Simulation summary

Si, Sb-vacancy complex, charge -2, spin 1/2, about D3d symmetry, nucleus: Si with 3 Si at 2.34 to 2.39 Å and 1 Sb at 2.82 Å, with the most spin, mean of 6 alike
functional: r2SCAN on HSE06 geometries
remark: probably depends on the cell's size; sensitive to the k-mesh; rough, as it's sensitive to the k-mesh; the isotropic part lacks core polarization
A_iso(²⁹Si): -43.0 MHz
²⁹Si anisotropic hyperfine parameter b (with A∥ = a + 2b): -6.15 MHz